Simulation summary

crystal & space group & case & experiment & functional & computed lowest direct bandgap [eV] \\
\hline
ScAgBr4 & P2/m & - & - & DFT-LDA & 1.112 \\
GeSe$_{2}$ & - & 2D sheet, cell parameters taken from HfSe$_{2}$ & - & HSE06 hybrid DFT & 1.126 \\
Ga$_{2}$AlP$_{3}$ & No. 119 & - & - & PBE0@PBE & 3.136 \\
Mg$_{2}$Pb$_{2}$SeTe$_{3}$ & No. 42 & - & - & DFT (PBEsol) & 1.207 \\
In2SeS & P-6m2 & - & - & HSE06@PBE & 1.199 \\
HfGeO$_{4}$ & No. 7 & - & - & HSE03 & 5.539 \\
AlGaN2 & P3m1 & - & - & GW (G₀W₀@PBE) & 4.323 \\
In$_{2}$AsP & No. 156 & - & - & B3PW91 & 1.000 \\
Ge2SiN4 & Cc & -3% uniaxial strain along [010], other dimensions held & - & HSE06 hybrid DFT & 4.586 \\
wurtzite GaAs & - & cell parameters taken from AlAs & unstrained GaAs (zincblende, F-43m): band gap = 1.43 eV & DFT (PBEsol) & 0.365 \\
In$_{2}$B$_{4}$N$_{3}$P$_{3}$ & No. 38 & at 2 GPa & - & DFT-LDA & 0.536 \\
BaAg2S2 & P-3m1 & - & - & HSEsol & 1.863 \\